Calculated properties

r2SCAN run on diamond-cubic germanium, defect pair of Al on a lattice site and Bi on a lattice site, at the measured lattice, charge 0, atom: Bi with 1 Al at 2.68 Å and 3 Ge at 2.68 Å, part of the defect finished: ground-state Bader charge of Bi = -0.28 e
r2SCAN run on interstitial Bi in amorphous Ti35Al15N50, atom relaxed after insertion at the largest voids, unweighted mean over sites (remark: a learned potential made the glass) finished: Bader charge of Bi at the saddle point of the lowest-barrier hop = -0.38 e, QTAIM atomic volume of Bi at the saddle point of the hop with the smallest migration barrier = 30.3 Å3, Bi magmom at the transition state of the easiest hop = 0 μ_B, nearest-neighbor distance of Bi at the saddle point of the lowest-barrier hop = 2.48 angstrom